Simulation summary

| formula | space group | functional | remark | enthalpy of mixing ΔH_mix with respect to pure Im-3m potassium and Im-3m barium [meV per atom] |
|---|---|---|---|---|
| cubic K3Ba | Fm-3m, no. 225 | LDA (VWN) | doubtful: it includes the strain energy of another functional's geometry | 134.2 |